Computed values

complex of RhCl2 with SiH3Cl produced in the gas-phase abstraction reaction between RhCl3 and SiH3, in the doublet electronic state
functional: PBE0-D3(BJ)//ωB97X-D3(BJ)
remark: not checked against measurements; a ground state's spin is unsure
H(298 K) − ΣH(free reactants, 298 K): -317.9 kJ/mol